First-principles data

| Crystal | Space group | Case | Theory | Remark | Result | experiment |
|---|---|---|---|---|---|---|
| HZO (HfZrO₄) | Pban, no. 50 | - | B3LYP | - | calculated band gap 6.19 eV | - |
| gamma-GaSe | R3m | neutral Se-on-Ga antisite (site 2 of 2), under -1% of biaxial strain in the (0001) plane, 28-atom cell | PBE+D3(BJ) | - | net spin moment of the cell 1.074 μB; largest spin moment on one atom 0.179 μB | - |
| Ta₂NbN₃ | P6̄m2, no. 187 | - | PBE | - | lattice constant a 2.954 Å; lattice constant c 8.684 Å | - |
| NaLi₃Ta₄O₁₂ | R32, no. 155 | - | SevenNet-0 (machine-learned potential) | - | volume 11.3 Å³ per atom | - |
| SiSn | Ama2, no. 40 | neutral Va_Sn (next to 2 Si and 2 Sn), supercell of 48 atoms | PBEsol | - | density of states within about 0.4 eV of the Fermi level 0.402 states/eV per atom | - |
| Hf3Zr | Imm2 | - | PET-OMAD-S (machine-learned potential) | - | transverse speed of sound in a polycrystal 1.882 km/s; elastic Debye temperature 223.9 K | - |
| indium monosulfide (InS) | - | P_S in a sheet, 25% P substitution | r2SCAN | - | height between the outermost atoms 5.061 Å; mean distance from the doped site to its 3 nearest neighbours 2.498 Å; change in area per atom 5.047 % | - |
| TaVSe₈ | P422, no. 89 | - | PET-OMat-S (machine-learned potential) | - | elastic constant C44 25.05 GPa; highest zone-centre vibration of the computed cell 275.9 cm⁻¹ | - |
| W₆Mo | R3̄, no. 148 | - | MACE-MPA-0 (machine-learned potential) | - | bulk modulus 358 GPa | - |
| CrVO3 | R3c | neutral Cr vacancy, 40-atom cell | PBEsol | - | mean outward shift of the defect site's first shell of neighbours 0.083 Å; largest shift of a host atom 0.129 Å | - |
| TaWN₂ | Pmc2₁, no. 26 | - | PET-MAD-S 1.6 (machine-learned potential) | - | formation energy -0.75 eV per atom | - |
| Si | P-1 | Ga substituting for Si (site 1 of 4), 1 in 32 | PBE | - | calculated widest gap near the Fermi level 0.223 eV; calculated gap between filled and empty levels 0.000 eV | undoped Si (cubic, Fd-3m): band gap 1.12 eV (298 K) |
| AlSc₄N₅ | I4/m, no. 87 | - | r2SCAN | - | formation energy -1.96 eV per atom | - |
| MgZn₃ | P6₃/mmc, no. 194 | - | r2SCAN | - | bulk modulus 71 GPa | - |
| silver bismuth disulfide (AgBiS₂) | R3̄m, no. 166 | - | PBEsol+D3(BJ) | doubtful: it includes the strain energy of another functional's geometry | formation energy -0.20 eV per atom | AgBiS2 (phase not stated): formation enthalpy -118.6 kJ/mol (298 K, EMF) |
| CsCl-type ruthenium monosilicide | Pm3̄m, no. 221 | neutral Cᵢ, 32-atom simulation cell, Si-rich chemical potentials | r2SCAN+rVV10 | doubtful: it includes the strain energy of another functional's geometry | formation energy 3.97 eV | - |
| Pd4Co2Si3 | Amm2 | (010) surface, 15.5 Å film | PBEsol | - | work function 4.87 eV | - |
| (100) In₃As₂Sb surface | I4̄m2, no. 119 | 8.8 Å thick | SCAN | - | electron affinity 4.04 eV | - |
| HfCd | - | (110) slab, roughly 9 Å in thickness, a {100} face of the cubic parent, outermost cadmium substituted with thallium | r2SCAN | - | calculated band gap 0.00 eV | - |
| ScIn₃O₆ | R3, no. 146 | Mg_Sc, 1/4 substitution | LDA | - | lattice constant a 5.408 Å; lattice constant c 14.34 Å; mean distance from the doped site to its 6 nearest neighbours 2.105 Å; change in volume per atom -0.470 % | - |
| (112̄0) Ga₂AlBAs₄ surface | P3m1, no. 156 | 7.7 Å thick | PBE+D3(BJ) | - | ionization potential 5.12 eV | - |
| zirconium oxide (ZrO₂) | C2/m, no. 12 | (100) facet, 12.6 Å thick | LDA | doubtful: it includes the strain energy of another functional's geometry | surface energy 1.05 J/m² | ZrO2 (monoclinic, P21/c): mean surface energy 3.4 J/m² (surface enthalpy, anhydrous surface, averaged over facets, calorimetry on nanoparticles) |
| AuAl | - | (100) film, about 13 Å thick, with Pb for the outermost Al | PBEsol | doubtful | density of states within about 0.2 eV of the Fermi level 0.357 states/eV per atom | - |
| HfTiO4 | I41/amd | (110) surface, 4.8 Å film | PBE | - | electron affinity 4.47 eV | - |